First-principles data

Formula	Case	Functional	Remark	Result
SiBrI* → SiI* + Br* on the Si/Ti-terminated C54-TiSi2(131) surface (lattice parameters a < b < c)	-	optB88-vdW//rev-vdW-DF2	not checked against measurements; a bond is so stretched that an adsorbate may be little more than its pieces	reaction energy (each species adsorbed separately) -0.56 eV
otherwise bare InAs(110)	reaction PH2* → PH* + H* (decomposition of an adsorbed fragment; the group's H moves to a surface As atom that is three or more bonds from its site) at two bonded surface atoms (In-PH2 and As-H), periodic surface cell, 1.57 nm²	RPBE//r2SCAN+rVV10	not checked against measurements; the surface rearranged as it relaxed	reaction energy 1.17 eV
Hf(NH)F2*-to-Hf(HF)NF* step over the Hf/N-terminated HfN(100) facet	-	optB88-vdW//rev-vdW-DF2	this method puts whole depositions too far uphill	reaction energy (each species adsorbed separately) 2.65 eV
HfF4 surface with (100) orientation	ligand transfer F* + Al(CH3)3 → CH3* + AlF(CH3)2, which hands CH3 to a top Hf atom (originally bonded to 6 F; already with 1 CH3 in place of as many F), 1.52 nm^2 surface supercell	rev-vdW-DF2//r2SCAN+rVV10	not checked against measurements; the product has a lower form	reaction energy (from the separated reactants to the separated products) 0.80 eV; desorption energy of the gaseous product 1.86 eV